Computed values

r2SCAN on r2SCAN+rVV10 geometries gives an O atom (in CH2O; bonded to C, and to 2 Hf of the surface) of reacted HCHO (turned into CH3O2 (with OH from the slab, on Hf)) on a-HfO2 (6.7 OH/nm²) (coverage 0.84 per nm²) (remark: one small patch, and a learned potential made the glass; other products may be lower) a Bader charge of O (ground state) of -1.26 e, a Bader charge of O (with the core hole, counting its charge) of -0.74 e and an adsorbate's gain of Bader electrons with the core hole (which overstates the charge transfer) of 0.37.

r2SCAN+rVV10 gives the reaction Si-O + HF → Si-F + H-O of one molecule with one Si-O bond in glassy Al2SiO5 (at one 1.64 Å bond picked as typical, with the attacked Si bonded to 4 O, and the leaving O to 1 Si and 1 Al at an angle of 129° to the bond, in the product) (remark: a learned potential made the glass; the molecule splits at another bond first) a distance from the attacked Si to the leaving O of 2.53 Å, a distance from the attacked Si to the molecule's F of 1.63 Å, a distance from the molecule's F to the transferred H of 1.87 Å and a distance from the leaving O to the transferred H of 0.97 Å.

DFT-PBEsol gives substitutional Ge (W site) at the 1/2⟨111⟩ dislocation of screw character in W (tungsten) (space group Im-3m) (Burgers vector 1/2⟨111⟩, line along ⟨111⟩, one defect per 8.2 Å of line) a distance from Ge to its nearest atom (in the bulk) of 2.75 Å and a Löwdin charge of Ge (in the bulk) of -0.42 e.

r2SCAN+rVV10 predicts that the reaction O-Zr(C5H5)(NMe2)2* + H → O-Zr(C5H5)(NMe2)(NMeCH2)* + H2 (hydrogen abstraction by a radical; following O-H* + ZrCp(NMe2)3 → O-Zr(C5H5)(NMe2)2* + HNMe2; the grafted Zr is bonded to one O of the surface) on α-cristobalite SiO2(101) with a single-silanol density of 4.9 nm⁻² (1.63 nm² cell) (remark: not checked against measurements; no other adsorption site was searched) has an adsorption energy before reaction (negative if bound) of -0.08 eV.

r2SCAN+rVV10//rev-vdW-DF2 predicts that the reaction Ru(C6H6)(chd)* → Ru(cyclo[CH2CHCHCHCHCH])(C6H6)* + H* on Ru(10-15) (chd: 1,3-cyclohexadiene) (remark: this method puts whole depositions too far uphill) has a reaction energy (each species adsorbed separately) of -2.15 eV.

HSE06 on r2SCAN geometries predicts that an In atom (bonded to 5 O; 3.89 Å from the defect) at interstitial H (charge -1; as H on metal; nearest metals Ga at 1.6 Å, Zn at 2.1 Å, Ga at 3.2 Å, Zn at 3.4 Å and In at 3.7 Å) in amorphous InGaZnO4 of low density (4.75 g/cm³) (remark: such values missed their lab check, which had only other elements; a learned potential made the glass; usually not the lowest form at this charge) has a quadrupole coupling C_Q of ¹¹⁵In of 304 MHz.

r2SCAN+rVV10 predicts that perovskite-phase SrTiO3 with Mg occupying 1 of the Ti sites and La occupying 2 of the Sr sites in 4 formula units (lowest arrangement found, stress-free, space group P1) (remark: not checked against measurements) has a mean bond length of Mg of 2.038 Å, a shortest bond of Mg of 2.019 Å, an effective coordination number of Mg of 6, a largest displacement of Mg from its ideal site of 0.04 Å and a largest displacement of O from its ideal site of 0.36 Å.

DFT-r2SCAN gives V_O + 2 H near the a-SiO2/a-InGaZnO4 interface (6.4 Å into the amorphous InGaZnO4 from interface 1) (remark: one site in one model; shallow levels aren't counted; the passivant doesn't stay bonded at the defect; includes a wider rearrangement of the stack; its depth differs with its charge) a stable charge across the gap of amorphous InGaZnO4 of 4 e.

r2SCAN+rVV10 gives the 180° domain wall on (10-10) in wurtzite Al0.667Mg0.222Ta0.111N (the zigzag inversion boundary IDB*, one random arrangement of 216 sites) a lattice constant a (of a single domain) of 3.218 Å and a lattice constant c (of a single domain) of 4.977 Å.

DD-r2SCAN predicts that a vacancy of In in bixbyite In2O3 (space group Ia-3) (on the In site with 6 O neighbours at a mean 2.19 Å, net spin 0 μB at charge -1 and 1 μB at charge -2, in a metastable form at charge -1) (remark: one charge is never the lowest (negative U); a lower electronic state was found; such values missed their lab check) has a relaxation energy (charge -1, from the geometry of charge -2) of 0.51 eV, a Huang Rhys factor (charge -1, from the geometry of charge -2) of 16, an effective phonon energy (charge -1, along the -1/-2 configuration coordinate) of 22 meV, a relaxation energy (charge -2, from the geometry of charge -1) of 0.73 eV, a Huang Rhys factor (charge -2, from the geometry of charge -1) of 20 and an effective phonon energy (charge -2, along the -1/-2 configuration coordinate) of 30 meV.

DFT-PBEsol predicts that polar orthorhombic (Pca21) HfO2 with Gd on 3.12% of the cation sites and Ta on 3.12% of the cation sites (stress-free, one quasi-random Hf30GdTaO64 cell, uniform polarization reversal with the polar and spacer layers swapping roles) (remark: not checked against measurements) has an energy of the reversed state relative to the start, with the dopants left in place of 0.2 meV per formula unit and a spontaneous polarization (half the charge switched along c) of 54.0 μC/cm².

DD-PBE0 on HSE06 geometries predicts that the Sn–Si complex (Sn_Si–Si_i) in silicon-I (charge +1, spin 1/2, about Cs symmetry) (remark: this charge is never the stable one) has a net spin on all the Si atoms of 0.98 electrons and a net spin on all the Sn atoms of 0.01 electrons.

B2GP-PLYP-D3(BJ)//ωB97X-D3(BJ) gives the gas-phase dissociation Al(vinyl)Cl → Al(vinyl) + Cl (remark: not checked against measurements) a bond dissociation energy at 0 K of 3.58 eV.

RPBE//rev-vdW-DF2 gives surface-bound SiClI2 on PtSi (011) in the b < a < c axis setting, Si-terminated (remark: the same calculation in rev-vdW-DF2 missed its lab check; a bond is so stretched that an adsorbate may be little more than its pieces) a formation energy (against HCl(g), SiH4(g), HI(g) and H2(g)) of -2.37 eV.

r2SCAN+rVV10 gives a supported Sb_6 cluster on bare GaN(10-10) (lowest form found, unreacted with the surface) (remark: this method missed its lab check; a larger cell may hold a lower, longer shape) a binding energy per atom against isolated adatoms (positive if bound) of 0.92 eV, an energy to detach one atom as an isolated adatom of 0.65 eV, a binding energy per atom against free atoms (positive if bound) of 3.29 eV, an energy to split into adsorbed clusters of 4 and 2 atoms of 0.30 eV and an energy to split into adsorbed clusters of 3 and 3 atoms of 1.61 eV.

DFT-r2SCAN gives a freestanding [100]-oriented nanowire, 1.66 nm in diameter, of NiSi2 (nickel disilicide) (space group Fm-3m) (90 atoms per repeat, as Ni30Si60, 300 K, current along the wire, by projection on atomic spheres) (remark: the k-mesh may miscount a channel) a share of the ballistic conductance (on the undercoordinated atoms) of 59.0 %.

r2SCAN+rVV10//rev-vdW-DF2 predicts that CH2CO(a) → CHCO(a) + H(a) on the Ir(111) facet (remark: not checked against measurements) has a reaction energy (each species adsorbed separately) of -0.17 eV.

r2SCAN ΔSCF on r2SCAN+rVV10 geometries predicts that an F atom (bonded to Ge, and to Cu of the surface; F-Ge 1.82 Å, F-surface Cu 2.11 Å) of intact adsorbed GeF4 on clean Cu(111) surface (coverage 1.14 per nm²) (remark: its lab check passed, but had no case like this; at best metastable, as a reacted form is lower) has a core-level F 1s binding energy (from the Fermi level, calibrated to one measured line) of 683.87 eV.

HSE06-D3(BJ)//r2SCAN+rVV10 predicts that a neutral O atom on N's site in clean GaN(11-20) (1.14 nm² cell) (remark: r2SCAN+rVV10 missed its lab check; its electronic state is in doubt; may include the trapping of the dopant's carrier) has a segregation energy from the fifth atomic layer to the top atomic layer (negative if favourable) of -1.62 eV, a segregation energy from the fifth atomic layer to the third atomic layer (negative if favourable) of -0.45 eV and a segregation energy from the fifth atomic layer to the fourth atomic layer (negative if favourable) of -0.25 eV.

B2GP-PLYP-D3(BJ)//ωB97X-D3(BJ) predicts that the electron-attachment-induced fragmentation of vapor-phase WHCl5 into WHCl4⁻ and neutral Cl (remark: not checked against measurements) has a thermochemical threshold energy at 0 K of -0.67 eV.

HSE06-D3(BJ)//r2SCAN+rVV10 gives bis(2,4-dimethylpentadienyl)ruthenium adsorbed on a full inhibitor layer of acetylacetone (enol) (bound by Hacac + NH2* → C5H7O2* + NH3; 3.4 per nm²) on a-Si3N4 with an areal density of 4.3 per nm² for NH2 and 4.3 per nm² for NH (1.16 nm² cell) (remark: not checked against measurements; one patch of a glass that a learned potential made; the slab has a lower form) a molecular adsorption energy (negative if bound) of -0.71 eV.

r2SCAN+rVV10 gives a top Ni atom (originally bonded to 5 O) carrying 2 OCH3 (the surface has 2 H on its O atoms) on (100)-oriented NiO with a clean surface (1.38 nm² cell) (remark: another spin state is close in energy) a Bader charge of the Ni atom of 1.22 e, a total Bader charge of the ligands of -1.30 e, an outward displacement of the Ni atom of 1.05 Å, a length of the Ni atom's shortest bond to the surface of 1.98 Å and a number of the Ni atom's remaining bonds to the surface of 2.

DFT-r2SCAN predicts that Ge (germanium) (space group Fd-3m) (in uniaxial strain normal to (111), lateral lattice held) (remark: not checked against measurements) has an ideal strength in uniaxial strain (first peak of the true stress) of 14.2 GPa, an engineering tensile strain at the peak stress of 18 % and a ratio of the ideal strength to the longitudinal modulus of 0.089.

rev-vdW-DF2 gives the reaction CHCHC(O)CHCHC* + O* → CCHCHC(O)CHC* + OH* on the Mo(110) surface (remark: not checked against measurements) a reaction energy (each species adsorbed separately) of 0.90 eV.